Simulation summary

compound; case; functional; remark; solution energy (taking up bixbyite In2O3 and giving off monoclinic HfO2) [eV per In]
a free-standing (101) film of 6 cation layers cut from tetragonal (P42/nmc) HfO2; indexed on a 3.6 × 3.6 × 5.2 Å cell, bare, doped with 2 In for Hf and 1 O vacancy per 45 Å² cell, dopants in the outermost cation layer; one-shot HSE06 on r2SCAN+rVV10 orbitals and geometries; "not checked against measurements; includes the doped film's leaving its phase"; -0.672